DFT results

Formula & Case & Method & Remark & Result \\
\hline
gaseous MnOF & name: fluorooxomanganese & ωB97M-V//ωB97X-D3(BJ) & spin-contaminated & O 2p weight in the hole orbital created by vertical ionization 82 %; Mn 3d weight in the hole orbital created by vertical ionization 14 %; rms radius of the orbital vacated by ionization without geometry relaxation 1.2 angstrom \\
gaseous PbOCl2 & name: dichlorooxolead & ωB97M-V//ωB97X-D3(BJ) & - & O 2p weight in the hole orbital created by vertical ionization 92 %; Cl 3p weight in the hole orbital created by vertical ionization 4 %; rms radius of the orbital vacated by ionization without geometry relaxation 1.2 angstrom \\